First-principles data

At the r2SCAN meta-GGA level, AuGa₂Sc [Cmcm] shows a volume of 17.6 Å³ per atom.
At the r2SCAN+rVV10 level, PbSe₄ThTl₂ [P2/m] shows a formation energy of -1.11 eV per atom.
At the r2SCAN meta-GGA level, RbKLiAlF6 [R-3m] shows a theoretical band gap of 8.54 eV.
According to r2SCAN+U, Nd2NiO4 [Cmce] has a hole mass (along a) of 0.58 m_e and a hole mass (along c) of 0.92 m_e.
At the r2SCAN meta-GGA level, Al₂La₃Sn₄ [C2/m] shows an absorption of a small sphere in water (400 to 700 nm) of 14 μm²/μm³ and an absorption of a small sphere in water (700 to 1350 nm) of 4.9 μm²/μm³.
According to r2SCAN+rVV10, Br₅ClCs₂Ru [I4mm] has a mean Bader charge (Cs) of 0.85 e, a mean Bader charge (Ru) of 1.18 e, a mean Bader charge (Br) of -0.47 e and a mean Bader charge (Cl) of -0.51 e.
At the r2SCAN meta-GGA level, NaClF2 [P63/mmc] shows a mean Bader charge (Na) of 0.92 e, a mean Bader charge (Cl) of 0.32 e and a mean Bader charge (F) of -0.62 e.
According to r2SCAN+U, La11V4O26 [P-1] has a hydrostatic bulk modulus of 92.4 GPa.
According to r2SCAN+U, Cr₂GaO₆Sc [R3] has an effective density of valence states at 300 K of 7.6e+20 per cm³, a distance to the next valence band of its spin of 0.02 eV and a distance to the valence top of the other spin of 1.35 eV.
According to r2SCAN+U, BaCeCrO₆Sr [P1] has an electron density of states mass of 3.4 m_e, an effective density of conduction states at 300 K of 1.6e+20 per cm³, a distance to the next conduction band of its spin of 1.28 eV, a hole mass of 11 m_e, a hole density of states mass of 9.0 m_e and an effective density of valence states at 300 K of 6.8e+20 per cm³.
At the r2SCAN+rVV10 level, Fr4KBr5 [I4/m] shows a mean Bader charge (Fr) of 0.84 e, a mean Bader charge (K) of 0.86 e and a mean Bader charge (Br) of -0.84 e.
According to r2SCAN meta-GGA, CoFePt [P6₃/mmc] has a resistivity times mean free path along worst axis of 18.0 ×10⁻¹⁶ Ω m² and a spin polarisation of current of 68 %.
According to r2SCAN meta-GGA, AuZn₅Zr₄ [C2/m] has a states at the Fermi level per eV per atom of its element (Zr 4d) of 1.05, a states at the Fermi level per eV per atom of its element (Au 5d) of 0.10 and a states at the Fermi level per eV per atom of its element (Zn 3d) of 0.018.
According to r2SCAN meta-GGA, HoCoGa5 [P4/mmm] has a colour CIELAB (L*) of 78, a colour CIELAB (a*) of 0.00, a colour CIELAB (b*) of -7 and a colour CIELAB (C*) of 7.
According to r2SCAN meta-GGA, B₆Gd₂Ru [Pbam] has a states at the Fermi level of 0.065 per eV per atom.
At the r2SCAN meta-GGA level, In₆NiY [P4/mmm] shows a wavelength (dip in reflectance) of 740 nm and a reflectance (dip in reflectance) of 60 %.
At the r2SCAN meta-GGA level, AlIn₈Mg₂ [P4/mmm] shows a permittivity at 633 nm (ε1) of -39 and a permittivity at 633 nm (ε2) of 20.
At the r2SCAN+U level, Fe₇O₁₂Zn₂ [I4₁/amd] shows a field gradient Vzz (Zn) of -0.36 ×10²¹ V/m², a field gradient's asymmetry (Zn) of 0.56, a quadrupole coupling size (Zn) of 1.07 MHz and a highest NQR line (Zn) of 0.304 MHz.
At the r2SCAN+rVV10 level, AlAuBr₃Cl [P1] shows a theoretical least direct gap of 3.46 eV and a theoretical band gap with spin-orbit coupling of 2.56 eV.
According to r2SCAN+rVV10, C₄H₃Cl₂NS [P2₁/c] has a formation energy of -0.06 eV per atom.
At the r2SCAN meta-GGA level, Co₃GeZr₂ [R-3m] shows a mean Bader basin volume (Zr) of 13.6 Å³, a mean Bader basin volume (Co) of 13.8 Å³ and a mean Bader basin volume (Ge) of 15.4 Å³.
At the r2SCAN meta-GGA level, KLiYF5 [P21/c] shows a bulk over shear modulus of 2.00, a longitudinal sound speed of 5.13 km/s, a transverse sound speed of 2.81 km/s, a mean sound speed of 3.13 km/s, a Debye temperature of 392 K and a minimum lattice thermal conductivity of 1.1 W/(m K).
According to r2SCAN meta-GGA, Al₄O₈Ti [C2/m] has an elastic constant (C44) of 86.7 GPa, an elastic constant (C55) of 93.8 GPa, an elastic constant (C66) of 130 GPa, an elastic constant (C15) of -28.8 GPa, an elastic constant (C25) of -20.2 GPa and an elastic constant (C35) of -22.0 GPa.
According to r2SCAN meta-GGA, BaCa₂S₄Zn [Cmcm] has a nearest neighbours (Zn–S) of 2.30 Å, a nearest neighbours (Ca–S) of 2.79 Å and a nearest neighbours (Ba–S) of 3.19 Å.